Computed values

With DFT (r2SCAN), we obtain for CuThPO (space group No. 129) a reflectance (λ = 450 nm) of 43 %, a reflectance (λ = 550 nm) of 41 %, a reflectance (λ = 633 nm) of 43 % and a reflectance (λ = 650 nm) of 42 %. Calculations on YScPd14 (space group P4/mmm) with DFT (r2SCAN) yield a reflectance (λ = 450 nm) of 59 %, a reflectance (λ = 550 nm) of 52 %, a reflectance (λ = 633 nm) of 56 % and a reflectance (λ = 650 nm) of 56 %. Calculations on AlZn2MgLa4 (space group No. 166) with DFT (r2SCAN) yield a reflectance (λ = 450 nm) of 57 %, a reflectance (λ = 550 nm) of 63 %, a reflectance (λ = 633 nm) of 59 % and a reflectance (λ = 650 nm) of 59 %. With DFT (r2SCAN), we obtain for SrNbTeO6 (space group P-31c) a reflectance (λ = 450 nm) of 7 %, a reflectance (λ = 550 nm) of 24 %, a reflectance (λ = 633 nm) of 33 % and a reflectance (λ = 650 nm) of 32 %. Calculations on Ga5ZnLa6 (space group No. 71) with DFT (r2SCAN) yield a reflectance (λ = 450 nm) of 60 %, a reflectance (λ = 550 nm) of 64 %, a reflectance (λ = 633 nm) of 58 % and a reflectance (λ = 650 nm) of 58 %. Calculations on GaYCa (space group No. 62) with DFT (r2SCAN) yield a reflectance (λ = 450 nm) of 50 %, a reflectance (λ = 550 nm) of 55 %, a reflectance (λ = 633 nm) of 54 % and a reflectance (λ = 650 nm) of 55 %. Calculations on Sn2PtSrSi (space group No. 107) with DFT (r2SCAN) yield a reflectance (λ = 450 nm) of 58 %, a reflectance (λ = 550 nm) of 52 %, a reflectance (λ = 633 nm) of 50 % and a reflectance (λ = 650 nm) of 50 %. With DFT (r2SCAN), we obtain for Ga5PtIr4 (space group No. 123) a reflectance (λ = 450 nm) of 41 %, a reflectance (λ = 550 nm) of 49 %, a reflectance (λ = 633 nm) of 55 % and a reflectance (λ = 650 nm) of 56 %. Calculations on ScMg3Zn8 (space group R3m) with DFT (r2SCAN) yield a reflectance (λ = 450 nm) of 73 %, a reflectance (λ = 550 nm) of 69 %, a reflectance (λ = 633 nm) of 70 % and a reflectance (λ = 650 nm) of 70 %. With DFT (r2SCAN), we obtain for Pt8In2Sb (space group P4/mmm) a reflectance (λ = 450 nm) of 65 %, a reflectance (λ = 550 nm) of 66 %, a reflectance (λ = 633 nm) of 69 % and a reflectance (λ = 650 nm) of 68 %. With DFT (r2SCAN), we obtain for WMgB4 (space group No. 191) a reflectance (λ = 450 nm) of 41 %, a reflectance (λ = 550 nm) of 44 %, a reflectance (λ = 633 nm) of 57 % and a reflectance (λ = 650 nm) of 59 %. With DFT (r2SCAN), we obtain for Rh2CoScB (space group No. 123) a reflectance (λ = 450 nm) of 56 %, a reflectance (λ = 550 nm) of 59 %, a reflectance (λ = 633 nm) of 54 % and a reflectance (λ = 650 nm) of 54 %. Calculations on InHf4C2Te (space group No. 187) with DFT (r2SCAN) yield a reflectance (λ = 450 nm) of 41 %, a reflectance (λ = 550 nm) of 45 %, a reflectance (λ = 633 nm) of 50 % and a reflectance (λ = 650 nm) of 51 %. Calculations on PtLaSb (space group No. 186) with r2SCAN+rVV10 yield a reflectance (λ = 450 nm) of 42 %, a reflectance (λ = 550 nm) of 43 %, a reflectance (λ = 633 nm) of 50 % and a reflectance (λ = 650 nm) of 50 %. With DFT (r2SCAN), we obtain for AlCu5Pt2 (space group No. 55) a reflectance (λ = 450 nm) of 56 %, a reflectance (λ = 550 nm) of 61 %, a reflectance (λ = 633 nm) of 66 % and a reflectance (λ = 650 nm) of 67 %. Calculations on CdPd2Yb2 (space group No. 127) with DFT (r2SCAN) yield a reflectance (λ = 450 nm) of 50 %, a reflectance (λ = 550 nm) of 66 %, a reflectance (λ = 633 nm) of 62 % and a reflectance (λ = 650 nm) of 62 %.